Compound	Space group	Case	Theory	Result
Zr7N8	No. 225	spin-orbit: if heavy	r2SCAN with the coupling to phonons	Sommerfeld coefficient γ (r2SCAN, SOC-corrected where applicable) 11.13 mJ/(mol K²)
MnP-type PdGe	Pnma	-	r2SCAN with the coupling to phonons	Sommerfeld coefficient γ (r2SCAN, SOC-corrected where applicable) 1.59 mJ/(mol K²)
ZrNb2C3	No. 139	spin-orbit: if heavy	r2SCAN with the coupling to phonons	Sommerfeld coefficient γ (r2SCAN, SOC-corrected where applicable) 9.06 mJ/(mol K²)
TiMo2C2	No. 164	-	r2SCAN with the coupling to phonons	Sommerfeld coefficient γ (r2SCAN, SOC-corrected where applicable) 6.12 mJ/(mol K²)
Nb3Mo2B12	R-3m	spin-orbit: if heavy	r2SCAN with the coupling to phonons	Sommerfeld coefficient γ (r2SCAN, SOC-corrected where applicable) 14.98 mJ/(mol K²)
Zr4Tc	No. 87	spin-orbit: if heavy	r2SCAN with the coupling to phonons	Sommerfeld coefficient γ (r2SCAN, SOC-corrected where applicable) 19.37 mJ/(mol K²)
LaCoBN	P4/nmm	spin-orbit: if heavy	r2SCAN with the coupling to phonons	Sommerfeld coefficient γ (r2SCAN, SOC-corrected where applicable) 2.14 mJ/(mol K²)
Y3InN2	No. 194	spin-orbit: if heavy	r2SCAN with the coupling to phonons	Sommerfeld coefficient γ (r2SCAN, SOC-corrected where applicable) 7.36 mJ/(mol K²)
SiB4As3	No. 215	spin-orbit: if heavy	r2SCAN with the coupling to phonons	Sommerfeld coefficient γ (r2SCAN, SOC-corrected where applicable) 5.38 mJ/(mol K²)
LiTi4N5	I4/m	spin-orbit: if heavy	r2SCAN with the coupling to phonons	Sommerfeld coefficient γ (r2SCAN, SOC-corrected where applicable) 9.83 mJ/(mol K²)
Be2Al	No. 227	spin-orbit: if heavy	r2SCAN with the coupling to phonons	Sommerfeld coefficient γ (r2SCAN, SOC-corrected where applicable) 3.14 mJ/(mol K²)
Sc3GaN	No. 221	-	r2SCAN with the coupling to phonons	Sommerfeld coefficient γ (r2SCAN, SOC-corrected where applicable) 6.10 mJ/(mol K²)
La2CuSi3	P-6m2	spin-orbit: if heavy	r2SCAN with the coupling to phonons	Sommerfeld coefficient γ (r2SCAN, SOC-corrected where applicable) 9.30 mJ/(mol K²)
Mo2Si	No. 140	spin-orbit: if heavy	r2SCAN with the coupling to phonons	Sommerfeld coefficient γ (r2SCAN, SOC-corrected where applicable) 7.90 mJ/(mol K²)
NbV2	No. 227	spin-orbit: if heavy	r2SCAN with the coupling to phonons	Sommerfeld coefficient γ (r2SCAN, SOC-corrected where applicable) 34.06 mJ/(mol K²)
HfZrCu	P4/nmm	-	Eliashberg theory (on r2SCAN's linear response, with PBEsol's spin-orbit correction)	Sommerfeld coefficient γ (r2SCAN, SOC-corrected where applicable) 4.55 mJ/(mol K²); T_c (anisotropic Eliashberg, r2SCAN, any SOC correction included) 0.0 K; r2SCAN electron-phonon coupling constant λ including any spin-orbit correction 0.34; isotropic Eliashberg T_c (r2SCAN, SOC-corrected where applicable) 0.0 K; λ_ep⟨(ħω)²⟩ 75 meV²; ω_log (r2SCAN, with any SOC correction) 11.9 meV
BaAlGe3	I4mm	spin-orbit: if heavy	r2SCAN with the coupling to phonons	Sommerfeld coefficient γ (r2SCAN, SOC-corrected where applicable) 5.63 mJ/(mol K²)
Sc2Tc3Si	No. 166	spin-orbit: if heavy	r2SCAN with the coupling to phonons	Sommerfeld coefficient γ (r2SCAN, SOC-corrected where applicable) 11.81 mJ/(mol K²)
YB	No. 166	-	r2SCAN with the coupling to phonons	Sommerfeld coefficient γ (r2SCAN, SOC-corrected where applicable) 7.35 mJ/(mol K²)
Sr2Pd	No. 62	-	r2SCAN with the coupling to phonons	Sommerfeld coefficient γ (r2SCAN, SOC-corrected where applicable) 3.29 mJ/(mol K²)
YSi3	No. 139	-	r2SCAN with the coupling to phonons	Sommerfeld coefficient γ (r2SCAN, SOC-corrected where applicable) 5.32 mJ/(mol K²)
TiNb2	No. 164	-	r2SCAN with the coupling to phonons	Sommerfeld coefficient γ (r2SCAN, SOC-corrected where applicable) 17.32 mJ/(mol K²)
CoBeB3	Pmn21	spin-orbit: if heavy	r2SCAN with the coupling to phonons	Sommerfeld coefficient γ (r2SCAN, SOC-corrected where applicable) 10.35 mJ/(mol K²)
MgNbB4	No. 51	-	r2SCAN with the coupling to phonons	Sommerfeld coefficient γ (r2SCAN, SOC-corrected where applicable) 2.45 mJ/(mol K²)